Relaxed structures from a DFT study of the aqueous cleavage of the W-N bond of WO2(OH)-NHWO2OH (a cluster model of the oxidised surface of a nitride of W) by HO2⁻ (keeping its O-O bond); 3 further explicit waters

They can include metastable forms and fragments. Learned potentials proposed many of the starting structures.

The reactants' complex (10 H, 1 N, 11 O and 2 W atoms, charge -1, singlet), relaxed in B3LYP-D4 in a continuum of water:
24
pbc="F F F"
O 1.221 2.892 0.989
W 0.772 1.539 -0.007
O -1.04 0.972 -0.163
O 0.736 2.371 -1.712
N 0.511 0.396 2.012
W -0.122 -1.567 1.975
O -0.211 -2.175 0.319
O 0.991 -2.546 2.902
O -1.718 -1.621 2.713
O 2.192 -1.77 -1.74
O 0.798 -1.792 -2.101
O 0.452 0.507 -3.597
O -2.971 0.689 1.667
O 2.118 0.423 -0.226
H 0.621 1.739 -2.484
H 0.346 -1.965 -1.226
H -0.437 0.501 -3.984
H 1.423 0.467 2.476
H -0.141 0.945 2.585
H 2.254 -0.938 -1.193
H -2.721 -0.164 2.083
H -3.826 0.522 1.24
H -1.752 0.895 0.531
H 0.504 -0.319 -3.058

The products' complex (10 H, 1 N, 11 O and 2 W atoms, charge -1, singlet), relaxed in B3LYP-D4 in a continuum of water:
24
pbc="F F F"
O 3.112 1.177 1.918
W 2.456 0.988 0.106
O 3.816 1.496 -0.849
O 2.309 -0.893 0.39
N 1.413 0.343 -1.798
W -1.42 -0.689 1.256
O -2.581 -1.716 2.074
O -0.345 0.056 2.413
O -2.488 0.74 0.615
O -0.884 -1.09 -0.625
O -0.19 -1.954 0.369
O -3.611 -3.768 0.389
O -1.278 2.513 -0.955
O 1.233 2.243 0.112
H 1.429 -1.353 0.414
H 1.21 1.126 -2.425
H -0.356 2.458 -0.605
H 0.518 -0.107 -1.552
H -2.928 -3.851 -0.293
H -1.216 2.203 -1.872
H 1.961 -0.34 -2.328
H -2.081 1.408 -0.014
H 3.193 2.074 2.28
H -3.274 -3.061 0.979

An intermediate (10 H, 1 N, 11 O and 2 W atoms, charge -1, singlet), relaxed in B3LYP-D4 in a continuum of water:
24
pbc="F F F"
O -1.732 2.365 2.478
W -1.21 1.851 0.903
O -2.594 1.484 -0.104
O -0.672 3.49 0.04
N -1.29 -0.275 1.512
W -0.998 -1.776 -0.063
O -0.35 -1.47 -1.66
O -1.196 -3.483 0.192
O -2.834 -1.288 -0.347
O 1.716 -2.38 0.334
O 0.738 -1.494 0.919
O 1.183 0.863 -2.029
O 3.23 -0.696 -1.092
O 0.675 1.325 0.701
H 0.147 3.931 0.319
H 0.946 0.397 0.856
H 1.019 1.231 -1.134
H -0.629 -0.422 2.281
H -2.223 -0.417 1.91
H 2.279 -1.755 -0.214
H 2.567 -0.098 -1.525
H 3.674 -1.154 -1.822
H 0.572 0.096 -2.057
H -3.021 -0.325 -0.398

An intermediate (10 H, 1 N, 11 O and 2 W atoms, charge -1, singlet), relaxed in B3LYP-D4 in a continuum of water:
24
pbc="F F F"
O 1.028 0.348 2.627
W -0.839 0.603 2.139
O -1.343 0.724 3.806
O -2.55 -0.004 1.512
N -0.181 -0.971 0.701
W 1.168 -0.616 -1.018
O 1.661 0.168 -2.772
O 1.069 -2.266 -1.488
O -0.569 0.103 -1.642
O 2.415 -0.801 0.506
O 3.1 -0.401 -0.703
O -3.114 -0.513 -1.074
O 1.325 1.677 -0.36
O -0.752 2.193 1.407
H -2.784 -0.23 0.573
H -1.003 -1.43 0.303
H -0.472 0.59 -2.476
H 0.285 -1.698 1.253
H -2.187 -0.327 -1.378
H 2.615 0.269 -2.911
H 2.127 1.883 0.146
H 0.578 2.015 0.186
H 1.687 0.133 1.937
H -3.264 -1.449 -1.274

An intermediate (10 H, 1 N, 11 O and 2 W atoms, charge -1, singlet), relaxed in B3LYP-D4 in a continuum of water:
24
pbc="F F F"
O -2.44 -0.272 -0.426
W -0.907 0.484 -1.418
O -1.777 1.235 -2.742
O -0.348 -1.041 -2.033
N 0.049 0.24 0.699
W 1.835 -0.969 0.837
O 0.585 -2.313 1.295
O 2.898 -1.083 2.218
O 2.612 -1.64 -0.576
O 3.775 1.046 0.129
O 2.362 0.967 0.407
O -1.704 2.382 -0.132
O -1.886 -2.759 0.483
O 0.65 1.608 -1.582
H -1.913 -3.353 -0.283
H 1.388 1.475 -0.939
H -2.877 0.276 0.243
H 0.231 1.182 1.056
H -0.67 -0.153 1.309
H 4.159 1.174 1.017
H -0.339 -2.493 0.947
H -2.156 -1.871 0.131
H -1.04 3.091 -0.102
H -2.488 2.787 -0.538

An intermediate (10 H, 1 N, 11 O and 2 W atoms, charge -1, singlet), relaxed in B3LYP-D4 in a continuum of water:
24
pbc="F F F"
O 1.714 3.172 0.621
W 0.698 2.068 -0.255
O -1.062 2.041 0.421
O 0.204 3.095 -1.814
N 0.992 0.563 1.464
W 0.288 -1.408 1.359
O -0.068 -2.148 -0.225
O 1.197 -2.509 2.367
O -1.268 -1.176 2.135
O 2.452 -2.307 -0.981
O 2.491 -1.265 0.008
O -2.89 0.183 0.276
O -1.873 -1.059 -1.954
O 1.644 0.892 -1.169
H -0.369 3.868 -1.683
H 2.325 -0.437 -0.537
H -2.652 -0.276 -0.567
H 2.002 0.559 1.65
H 0.563 1.001 2.287
H 1.478 -2.506 -0.977
H -1.196 -1.513 -1.393
H -2.397 -1.772 -2.346
H -1.772 1.324 0.339
H -2.503 -0.389 0.974

An intermediate (10 H, 1 N, 11 O and 2 W atoms, charge -1, singlet), relaxed in B3LYP-D4 in a continuum of water:
24
pbc="F F F"
O 0.187 3.389 0.145
W -0.34 1.955 -0.686
O -1.984 1.67 0.252
O -0.901 2.548 -2.228
N 0.522 0.743 1.255
W 0.642 -1.317 1.337
O -0.944 -1.637 2.028
O 1.826 -1.974 2.448
O 0.666 -2.161 -0.237
O 3.132 -1.426 -0.812
O 2.708 -0.421 0.125
O -0.886 -0.198 -1.504
O -2.889 -0.883 0.231
O 1.415 1.288 -1.326
H -2.449 0.799 0.293
H 2.301 0.286 -0.478
H -1.721 -0.542 -1.114
H 1.426 1.193 1.433
H -0.105 1.077 1.994
H 2.299 -1.967 -0.864
H -3.781 -1.249 0.324
H -2.33 -1.283 0.939
H 1.435 1.013 -2.256
H -0.231 -0.903 -1.299

The products' complex (10 H, 1 N, 11 O and 2 W atoms, charge -1, singlet), relaxed in B3LYP-D4 in a continuum of water:
24
pbc="F F F"
O 2.401 -0.402 1.991
W 2.028 -0.156 0.139
O 3.654 0.027 -0.456
O 1.21 -1.885 -0.005
N 1.357 -0.154 -2.043
W -2.442 -0.603 -0.003
O -4.04 -1.277 0.154
O -1.652 -0.567 1.569
O -2.776 1.217 -0.407
O -1.509 -0.788 -1.76
O -1.373 -1.996 -0.9
O 0.221 -0.41 3.53
O -0.721 2.613 -1.333
O 1.162 1.371 0.185
H 0.283 -1.985 -0.34
H 1.584 0.726 -2.514
H 0.007 2.234 -0.782
H 0.335 -0.281 -2.095
H -0.487 -0.484 2.843
H -0.751 3.554 -1.104
H 1.787 -0.908 -2.585
H -2.034 1.784 -0.777
H 1.623 -0.422 2.622
H 0.132 -1.21 4.071

The products' complex (10 H, 1 N, 11 O and 2 W atoms, charge -1, singlet), relaxed in B3LYP-D4 in a continuum of water:
24
pbc="F F F"
O -2.23 -1.482 -2.4
W -1.188 -0.419 -1.504
O -0.802 -1.582 -0.01
O -2.255 0.7 -0.651
N 0.676 -1.585 -2.335
W -0.56 1.01 2.775
O -2.297 0.899 2.01
O -0.908 1.35 4.449
O 0.082 -0.622 2.589
O -0.126 2.418 1.411
O 0.987 2.119 2.35
O 2.293 -0.722 0.827
O 0.61 0.766 -0.659
O -0.705 0.732 -3.007
H -0.457 -1.233 0.836
H 1.568 -1.172 -2.053
H 0.676 -1.611 -3.357
H 0.687 -2.555 -2.007
H 1.665 -0.762 1.58
H -2.35 0.876 1.013
H 3.056 -0.227 1.162
H 1.286 0.235 -0.155
H 0.315 1.465 -0.025
H -0.024 1.401 -2.838

The reactants' complex (10 H, 1 N, 11 O and 2 W atoms, charge -1, singlet), relaxed in B3LYP-D4 in a continuum of water:
24
pbc="F F F"
O 1.545 2.93 1.021
W 0.732 1.693 0.119
O -1.159 1.255 0.481
O 0.027 2.722 -1.332
N 0.917 0.251 1.791
W 0.372 -1.84 1.375
O -0.444 -2.529 -0.016
O 0.616 -3.079 2.565
O -1.262 -0.951 2.082
O -1.534 0.936 -2.73
O -2.544 0.638 -1.743
O 2.154 -1.74 0.65
O 0.22 -1.032 -2.333
O 1.9 0.673 -0.72
H -0.54 2.224 -1.973
H -2.09 0.885 -0.887
H -0.11 -1.608 -1.609
H 1.9 0.285 2.074
H 0.374 0.597 2.587
H -0.906 0.155 -2.649
H -2.054 -1.504 1.979
H 0.914 -0.5 -1.893
H -1.356 0.519 1.109
H 2.329 -0.98 0.051
